PBEsol run on TaNb4Mn5 (P4/mmm), (101) slab, 5.9 Å film finished: E_surf = 3.44 J/m^2
r2SCAN run on Rb2AgNbSe4 (Fddd), (100) surface, 6.0 Å film (remark: doubtful: it includes the strain energy of another functional's geometry) finished: E_surf = 0.87 J/m^2
r²SCAN+SOC run on Sc4Au3In (R-3m), (11-20) slab, 9.6 Å film (remark: doubtful: it includes the strain energy of another functional's geometry) finished: E_surf = 1.12 J/m^2
PET-OMat-S (machine-learned potential) run on RuRh5Al6 (Immm), (001) slab, 12.6 Å film finished: E_surf = 1.90 J/m^2
PET-OMat-S (machine-learned potential) run on Mn2VS4 (C2/m), (001) slab, 10.4 Å film finished: E_surf = 1.11 J/m^2
PET-OMat-S (machine-learned potential) run on FeNiGe (P6_3/mmc), (11-20) slab, 8.0 Å film (remark: not the ground state) finished: E_surf = 1.24 J/m^2
HSE06 run on Rh3Cu (P-6m2), (11-20) slab, 6.7 Å film (remark: doubtful: it includes the strain energy of another functional's geometry) finished: E_surf = 2.21 J/m^2
SevenNet-l3i5 (machine-learned potential) run on Mg2Cd2ZnS5 (Cm), (010) surface, 8.0 Å film finished: E_surf = 0.46 J/m^2
HSE06 run on K3In2Br5 (I4/mmm), (110) slab, 6.5 Å film finished: E_surf = 0.07 J/m^2
r²SCAN+SOC run on TaSiC2 (Cm), (010) surface, 6.5 Å film (remark: doubtful: it includes the strain energy of another functional's geometry) finished: E_surf = 2.00 J/m^2
r²SCAN+SOC run on Zr2Pt2AlBi (I-42d), (110) slab, 8.9 Å film (remark: doubtful: it includes the strain energy of another functional's geometry) finished: E_surf = 1.71 J/m^2
optB86b-vdW run on ScHfN2 (P4/mmm), (110) surface, 11.2 Å film (remark: doubtful: it includes the strain energy of another functional's geometry) finished: E_surf = 1.86 J/m^2
PET-OMAD-S (machine-learned potential) run on V7Mo2 (C2/m), (100) slab, 9.0 Å film finished: E_surf = 3.00 J/m^2
HISS run on Ti2NbAl5 (I4/mmm), (100) slab, 5.9 Å film (remark: doubtful: it includes the strain energy of another functional's geometry) finished: E_surf = 1.99 J/m^2
HISS run on InAlAsSb (R3m), (11-20) slab, 10.8 Å film (remark: doubtful: it includes the strain energy of another functional's geometry) finished: E_surf = 0.55 J/m^2
vdW-DF-C09 run on LaCoPO (P4/nmm), (100) surface, 7.8 Å film (remark: doubtful: it includes the strain energy of another functional's geometry) finished: E_surf = 1.44 J/m^2
PBEsol run on α-cristobalite SiO2 (P4_12_12), (001) slab, 5.3 Å film finished: E_surf = 2.04 J/m^2; vs measured: SiO2 (amorphous): mean surface energy = 0.259 J/m² (296 K, heat of solution)
r2SCAN run on LaLuO3 (P3m1), (11-20) slab, 5.6 Å film finished: E_surf = 1.32 J/m^2
PBEsol run on LaTiIr2Ga (I-4m2), (100) slab, 6.1 Å film finished: E_surf = 1.60 J/m^2
HSE12 run on FeCo5Ni12 (Cmmm), (010) slab, 10.5 Å film (remark: doubtful: it includes the strain energy of another functional's geometry) finished: E_surf = 1.28 J/m^2
HSE06 run on Cs2InBiI6 (R-3), (10-10) surface, 10.2 Å film finished: E_surf = 0.12 J/m^2
HSEsol run on Hf2CoSn (P21/m), (100) surface, 10.9 Å film (remark: doubtful: it includes the strain energy of another functional's geometry) finished: E_surf = 1.53 J/m^2
r2SCAN run on BeCu2Br4 (I-42m), (100) slab, 8.4 Å film finished: E_surf = 0.15 J/m^2
GAM run on SrIrNiZn (R3m), (11-20) slab, 6.3 Å film (remark: doubtful: it includes the strain energy of another functional's geometry) finished: E_surf = 1.04 J/m^2